amorphous SiO₂ surface with an OH density of 4.1 nm⁻², tricarbonyl(trimethylenemethane)ruthenium adsorbed on a full inhibitor layer of benzoic acid (bound by PhCOOH + OH* → C7H5O2* + H2O; 3.4 per nm²), less one molecule per cell,, simulation cell cross-section 1.45 nm² / r²SCAN+rVV10 (remark: one patch of a glass that a learned potential made; the slab has a lower form) / shortest distance from the molecule's H to an inhibitor's O 2.39 Å / height of the precursor's Ru above the undisturbed layer's top heavy atom -0.8 Å / net Bader charge of the adsorbed molecule -0.01 e